{"formula": "ordered Nb0.5Ta0.5C", "sg": "P4/mmm", "xc": "GGA-PBEsol", "cell volume per atom [Å^3/atom]": 11.0}